HfSn3Te4S4, sheet | LDA (remark: doubtful: it includes the strain energy of another functional's geometry) | E_mix (reference: HfSn3S8 and HfSn3Te8 sheets of the same type): 0.758 meV atom⁻¹